DFT results

formula, system, functional, remark, E_surf [J/m2]
(110) fcc LaH3 surface, 5.8 Å thick film, GGA-PBE, doubtful: it includes the strain energy of another functional's geometry, 0.8